First-principles data

NiFeMn$_{2}$ (space group P4/mmm)
functional: DFT (PBEsol)
bulk modulus: 191 GPa

Na$_{2}$Se (space group I4/mmm)
functional: DFT-LDA
bulk modulus: 28 GPa

ordered InSe$_{0.5}$S$_{0.5}$ (space group Pmn2$_{1}$)
functional: PET-MAD-S 1.6+D3(BJ) (machine-learned potential)
bulk modulus: 33 GPa

ordered Al$_{0.25}$In$_{0.75}$N (space group P-43m)
functional: DFT (PBEsol)
bulk modulus: 150 GPa

ordered Mg$_{0.2}$Zn$_{0.8}$O (space group Imm2)
functional: DFT (PBEsol)
bulk modulus: 139 GPa

IrRu$_{2}$MoO$_{8}$ (space group Pm)
functional: MACE-MPA-0 (machine-learned potential)
bulk modulus: 227 GPa

Al4SbAs3 (space group P-43m)
functional: LAK
bulk modulus: 66 GPa

MnCdTe$_{2}$ (space group P-3m1)
functional: MACE-MPA-0 (machine-learned potential)
bulk modulus: 48 GPa
expt.: Cd0.5Mn0.5Te (alloy, zincblende, F-43m): bulk modulus = 40 GPa (ultrasonic)

InAgK$_{2}$Cl$_{6}$ (space group Fm-3m)
functional: DFT (PBEsol)
bulk modulus: 34 GPa

Mo4SSeTe6 (space group Pm)
functional: DFT-LDA
bulk modulus: 46 GPa

Ag$_{3}$NaC$_{2}$O$_{6}$ (space group P-3m1)
functional: MACE-MPA-0+D3(BJ) (machine-learned potential)
bulk modulus: 58 GPa

CdZn5S4Te2 (space group Cm)
functional: MACE-MPA-0+D3(BJ) (machine-learned potential)
bulk modulus: 63 GPa

W
functional: DFT (PBE)
bulk modulus: 304 GPa
expt.: bulk modulus = 311.5 GPa (273 K, adiabatic, from single-crystal elastic constants)

tetragonal SrTiO3 (space group I4/mcm)
functional: DFT-LDA
bulk modulus: 198 GPa
expt.: SrTiO3 (tausonite, Pm-3m): bulk modulus = 176 GPa (powder, isothermal, static compression)

Y$_{2}$AsPO$_{8}$ (space group I-4m2)
functional: DFT-LDA
bulk modulus: 158 GPa

Al6SbAs4P (space group Cm)
functional: SevenNet-0 (machine-learned potential)
bulk modulus: 68 GPa

InTlTe$_{5}$ (space group I-4)
functional: MACE-MPA-0 (machine-learned potential)
bulk modulus: 14 GPa

InScSi$_{2}$O$_{7}$ (space group C2)
functional: MACE-MPA-0 (machine-learned potential)
bulk modulus: 150 GPa

Co$_{3}$Ti$_{3}$GeSi$_{2}$ (space group P-6)
functional: MACE-MPA-0 (machine-learned potential)
bulk modulus: 187 GPa

HfSnS4 (space group Pc)
functional: MACE-MPA-0 (machine-learned potential)
bulk modulus: 77 GPa

Ga$_{9}$In$_{2}$AlN$_{12}$ (space group Cm)
functional: GFN1-xTB (tight binding)
bulk modulus: 94 GPa

SnMg$_{3}$ (space group P6$_{3}$/mmc)
functional: DFT (PBE)
bulk modulus: 41 GPa

Cs2NO8I (space group I-4m2)
functional: MACE-MPA-0 (machine-learned potential)
bulk modulus: 11 GPa

TiZrHf$_{2}$N$_{4}$ (space group C2/m)
functional: PET-OMat-S (machine-learned potential)
bulk modulus: 242 GPa